| compound | symmetry | functional | bulk modulus [GPa] |
|---|---|---|---|
| Ti₄WCu₃ | P4/mmm | DFT-PBEsol | 152 |